First-principles data

HSE06 on r²SCAN geometries gives an O atom (bonded to 2 In and 1 Ga at 1.81 to 2.26 Å) in amorphous InGaZnO4 (cooled at 270 K/ps) (defect-free, quenched sample 1) (remark: such values missed their lab check; a learned potential made the glass) a ¹⁷O quadrupolar coupling constant C_Q of 5.46 MHz.